Calculated properties

O interstitial in low-density amorphous InGaZnO₄ (5.24 g/cm³) (at a site where it rests at charge 0 as a peroxide ion, with O bonded to Ga at 1.89 Å, Zn at 2.11 Å, and O bonded to Ga at 1.93 Å, Zn at 2.18 Å) was studied in DFT-HSE06 (remark: a learned potential made the glass; not checked against measurements, and a related check on crystals missed; a single hole may be bound too weakly; one site in one model; a lower form of another sort isn't counted), where its effective correlation energy U_eff equals -1.67 eV.